Simulation summary

Within LDA, monoclinic Cs₂Ag₂HfSe₂S₂ in C2 is found to have a calculated bandgap of 1.6 eV.